monoclinic PdTaTe4 (space group Cm), +0.5% biaxial strain in the (100) plane / rev-vdW-DF2 / volume 26.2 Å³/atom
Pd2CuGe (space group Fm-3m), on the lattice of Pd2CuSn / DFT-HSE06 / calculated band gap 0.00 eV
tetragonal Mn2B (space group I4/mcm), +3% uniaxial strain along [100] / AM05 / density of states within about 0.2 eV of the Fermi level 0.788 states/eV per atom
PtAl5 (space group P-3m1) / MACE-MPA-0 (machine-learned potential) / shear modulus (Hill average) 27.18 GPa / Young's modulus (Hill average) 74.22 GPa / elastic constant C11 119.3 GPa / elastic constant C12 75.53 GPa / elastic constant C13 75.17 GPa / elastic constant C33 139.5 GPa
Sn2SeTe, sheet, +1.2% biaxial strain in its plane / HSE12 / electron affinity 3.38 eV
Co2Au10InSn3 (space group Cm), spins ferromagnetic / DFT-PBEsol / lattice constant a 10.64 Å / lattice constant b 8.928 Å / lattice constant c 7.737 Å / density 15.14 g/cm³ / mean distance to the nearest neighbour 2.758 Å / β of the conventional cell 130.2 °
vacancy-ordered double perovskite Rb2SeBr6 (space group Fm-3m) / DFT-r2SCAN / calculated band gap 1.95 eV
orthorhombic ordered Mg0.25Hg0.75S0.5Se0.5 (space group Fmm2) / PBEsol+D3(BJ) (remark: doubtful: it includes the strain energy of another functional's geometry) / energy of formation -0.48 eV/atom
tetragonal Al3Co4Ti (space group I4/mmm), at 3 GPa / PBEsol+DMFT / largest lasting moment of a d shell in the paramagnet 0.241 μB / largest instantaneous moment of a d shell 1.580 μB / mass enhancement of the quasiparticles 1.486
monoclinic Nb2Ca2O7 (space group C2/m) / MS0 (remark: doubtful) / mean electron mass 2.57 m_e
cubic TaZrK2O6 (space group Fm-3m), +0.75% biaxial strain in the (001) plane / TM / density of states within about 0.2 eV of the Fermi level 0.528 states/eV per atom
trigonal PdCoIr2Si2 (space group P3m1) / optB88-vdW / density of states within about 0.4 eV of the Fermi level 0.659 states/eV per atom / spin polarisation near the Fermi level -24.24 % / largest spin moment on one atom 1.017 μB